Simulation summary

Compound	Symmetry	System	Theory	Remark	Result
YMn6Sn6	P6/mmm	iron substitutional on manganese, substitution level 1/18	DFT-PBEsol	-	substitution energy -0.1 eV
Hf2Ta3VC6 (100)	C2/m	9.4-Å-thick slab	DFT-PBEsol	-	surface energy γ 3.8 J/m^2
Sr3Zn8Ga3	P-1	-	DFT-r2SCAN	-	unit-cell parameter a 4.470 Å; lattice constant b 8.390 Å; c lattice constant 8.497 Å
ordered CdS0.6Se0.4	C2	copper substitutional on cadmium (site 1 of 3), substitution level 1/15	DFT-PBEsol	-	substitution energy 1.5 eV
ordered Ga0.375Al0.625As	Cm	neutral missing aluminum atom (site 4 of 4), supercell size: 32 atoms	DFT-r2SCAN	-	mean outward NN displacement Δr around the defect -0.072 Å; maximum atomic displacement in the host lattice 0.094 Å
RuRh2NiAl4 (110)	P4mm	8.4-Å-thick slab	DFT-r2SCAN	-	work function Φ 4.8 eV
Ca4Zn3Cu3Al2	Pm	-	r2SCAN+D4	doubtful	mixing enthalpy with respect to P63/mmc Ca2Zn3Al and P63/mmc Ca2Cu3Al -0.284 meV atom⁻¹
LaBiO3 (100)	Pnma	9.7-Å-thick slab	DFT-PBEsol	-	ionization potential 5.3 eV
Cr2In4Se7S	Cm	-	DFT-PBEsol	-	enthalpy of formation -0.5 eV atom⁻¹
V2CGe	R3m	neutral missing vanadium atom (site 1 of 2), relative to the pure elements, supercell of 28 atoms	DFT-PBEsol	-	defect formation energy 3.0 eV
TiCl3	C2/c	-	DFT (LDA)	doubtful: the average over energy may be far from the value at the Fermi level itself, and can even change the other way	electron spin polarization in an energy window around EF 70.62 %
LiLaPtSn	F-43m	iridium substitutional on platinum, substitution level 1/8	DFT-r2SCAN	-	substitution energy 1.3 eV